According to r2SCAN with HSE06's shift, Ge42S58 glass (remark: a learned potential made the glass; this method failed a lab check: Tauc gap, between like materials) has a theoretical Tauc band gap of 1.67 eV. According to r²SCAN, La0.6Si0.33Hf0.07O1.7 glass (remark: a learned potential made the glass) has a low-frequency dielectric constant of 18.1. At the r2SCAN with HSE06's shift level, Sn0.57Zn0.24Hf0.11Ga0.08O1.72 glass (remark: a learned potential made the glass) shows a refractive index at 633 nm of 2.037. According to r²SCAN, Zn0.78In0.22O1.11 glass (remark: a learned potential made the glass) has a low-frequency dielectric constant of 12.6. At the r2SCAN+rVV10 level, In0.61Hf0.29Sn0.1O1.695 glass (remark: a learned potential made the glass) shows a mass density of 7.583 g/cm3, a Young's modulus of elasticity of 116 GPa, an average cation coordination number of 5.86, a mean nearest-neighbour bond distance of 2.134 angstrom and an E_form of -2.39 eV per atom. According to r2SCAN with HSE06's shift, Sb20Se31Si43Te6 glass (remark: a learned potential made the glass; this method failed a lab check: Tauc gap, between like materials) has a theoretical Tauc band gap of 0.979 eV. According to r²SCAN, non-crystalline Co55P25Ta20 (remark: a learned potential made the glass) has a mass density of 10.39 g/cm3, a mean coordination number ⟨r⟩ of 11.6, a mean nearest-neighbour bond distance of 2.562 angstrom and an E_form of -0.307 eV per atom. According to r2SCAN with HSE06's shift, amorphous In61Si21Ga11W7 oxide (remark: a learned potential made the glass) has a theoretical Tauc band gap of 3.50 eV and a refractive index at 633 nm of 1.950. At the r2SCAN+rVV10 level, Ga0.36In0.36Zn0.28O1.36 glass (remark: a learned potential made the glass) shows a mass density of 6.022 g/cm3, a Young's modulus of elasticity of 109 GPa, an average cation coordination number of 4.86, a mean nearest-neighbour bond distance of 2.027 angstrom and an E_form of -1.82 eV per atom. According to r²SCAN, Zn0.4In0.33Sn0.17Zr0.1O1.435 glass (remark: a learned potential made the glass) has a low-frequency dielectric constant of 15.6. According to r2SCAN with HSE06's shift, Ge26Sb6Se12Te56 glass (remark: a learned potential made the glass; this method failed a lab check: Tauc gap, between like materials) has a theoretical Tauc band gap of 0.632 eV. At the r²SCAN level, a-(Al2O3)0.538(MgO)0.369(HfO2)0.092 (remark: a learned potential made the glass) shows a low-frequency dielectric constant of 9.74.